Computed values

According to r²SCAN+DMFT at 600 K with no U on the anions, paramagnetic, from the conductivity under 0.5 eV, Ti2CN (space group R-3m, No. 166) has a DMFT plasma energy from the partial conductivity sum rule with a cutoff of 0.5 eV of 5.87 eV. According to HSE06, LaBi3Te6 (space group R3m, No. 160) (remark: without spin-orbit coupling) has a calculated energy band gap of 1.0 eV.